BaCa<sub>3</sub>Zn<sub>2</sub> in P4mm, #99 / r2SCAN / density of states within about 0.4 eV of the Fermi level 0.821 states/eV per atom
Sc2Se2Te in Immm, +1.5% biaxial strain in the (100) plane, other dimensions held / evGW@r²SCAN / calculated band gap 2.32 eV
FO<sub>4</sub>RuSr in C2/m, #12, in the unit cell of CaRuO<sub>4</sub>F / HISS / largest spin moment on one atom 0.457 μB
CuPN2 in I-42d, -2.4% uniaxial strain along [001] / r2SCAN / volume 9.5 Å³/atom